Simulation summary

With HSE06, we obtain for interstitial Fe in zinc-blende InP (space group F-43m) (remark: a lower state may be missing; less sure for a partly filled d or f shell; this method missed its lab check) a transition level above valence band (+2/+1) of 0.64 eV and a transition level below conduction band (+2/+1) of 0.78 eV.

Calculations on C in an interstitial position in β-trisilicon tetranitride (ground-state configuration in each charge state) with r2SCAN (remark: not checked against measurements) yield a transition level above valence band (0/-1) of 1.83 eV, a pressure coefficient of the transition level's height above the valence band (0/-1) of -1 meV/GPa and a pressure coefficient of the transition level's depth below the conduction band (0/-1) of 16 meV/GPa.

Calculations on substitutional Fe on the Hf site in m-hafnium dioxide (spin-polarized, total moment 6 μB at charge state +2 and 5 μB at charge state +1) with HISS (remark: the same atoms are lower as another defect; the spin is unsure; the host itself traps this carrier about as well; this method missed its lab check) yield a transition level above valence band (+2/+1) of 0.76 eV and a transition level below conduction band (+2/+1) of 5.82 eV.

Calculations on a vacancy of S in free-standing monolayer MoSSe (Janus 2H) with rev-vdW-DF2 (remark: such values missed their lab check) yield a transition level above valence band (+1/0) of -0.20 eV, a transition level below conduction band (+1/0) of 1.81 eV, a transition level relative to the vacuum level (+1/0) of -6.06 eV, a transition level above valence band (0/-1) of 1.55 eV, a transition level below conduction band (0/-1) of 0.06 eV and a transition level relative to the vacuum level (0/-1) of -4.31 eV.

Calculations on an additional Ru atom in phosphosilicate glass (PSG) containing one P atom for every eight Si atoms (average of the lowest-energy sites of the cells) with HSE06 on r²SCAN geometries (remark: not checked against measurements; the glass is a bond-switching model) yield a transition level above valence band (+3/+2) of 0.40 eV, a transition level above valence band (+2/+1) of 2.54 eV, a transition level above valence band (+1/0) of 3.95 eV and a transition level above valence band (0/-1) of 5.17 eV.

With r²SCAN+rVV10 with HSE06 band edges, we obtain for substitutional Zn on the W site in 2H-tungsten(IV) selenide (remark: a charge may not be stable) a transition level above valence band (+1/0) of 0.10 eV and a transition level below conduction band (+1/0) of 1.40 eV.

Calculations on Cu_Mo in free-standing monolayer 2H-MoTe₂ with dielectric-dependent range-separated hybrid r²SCAN (remark: such values missed their lab check) yield a transition level above valence band (0/-1) of 1.09 eV, a transition level below conduction band (0/-1) of 0.81 eV and a transition level relative to the vacuum level (0/-1) of -4.31 eV.

Calculations on Cr_S in free-standing monolayer 2H-WS₂ with r²SCAN+rVV10 with spin–orbit coupling (remark: such values missed their lab check) yield a transition level above valence band (+1/0) of 0.14 eV, a transition level below conduction band (+1/0) of 1.57 eV, a transition level relative to the vacuum level (+1/0) of -5.59 eV, a transition level above valence band (0/-1) of 1.24 eV, a transition level below conduction band (0/-1) of 0.47 eV and a transition level relative to the vacuum level (0/-1) of -4.48 eV.

Calculations on Cr on Mo's site beside O on S's site in free-standing monolayer 2H-MoS2 with r²SCAN+rVV10 with spin–orbit coupling (remark: its spin or shape changed in this method; such values missed their lab check) yield a transition level above valence band (+1/0) of -0.22 eV, a transition level below conduction band (+1/0) of 1.95 eV, a transition level relative to the vacuum level (+1/0) of -6.34 eV, a transition level above valence band (0/-1) of 1.47 eV, a transition level below conduction band (0/-1) of 0.26 eV and a transition level relative to the vacuum level (0/-1) of -4.65 eV.

Calculations on the in-layer Mo interstitial defect in free-standing ML 2H-MoSe₂ with r²SCAN+rVV10 with spin–orbit coupling (remark: the same atoms are lower as another defect; such values missed their lab check) yield a transition level above valence band (-1/-2) of 2.07 eV, a transition level below conduction band (-1/-2) of -0.61 eV and a transition level relative to the vacuum level (-1/-2) of -3.41 eV.

With dielectric-dependent range-separated hybrid r²SCAN, we obtain for a single-atom Ge adsorbate on free-standing puckered GeSe monolayer (remark: the defect holds the carrier little better than the perfect sheet does; an unsure charge correction; a charge is only barely stable; such values missed their lab check) a transition level above valence band (-1/-2) of 2.31 eV, a transition level below conduction band (-1/-2) of 0.35 eV and a transition level relative to the vacuum level (-1/-2) of -3.21 eV.

Calculations on substitutional N on the O site in tetragonal barium titanium oxide (space group P4mm, #99) (2c Wyckoff site, 2 Ti neighbors, mean distance 1.99 Å) with DD-RSH-CAM (remark: the perfect host is probably unstable at 0 K; a charge may not be stable; this method missed its lab check) yield a transition level above valence band (+4/+3) of 1.72 eV, a transition level below conduction band (+4/+3) of 2.63 eV, a transition level above valence band (+3/+2) of 1.89 eV and a transition level below conduction band (+3/+2) of 2.46 eV.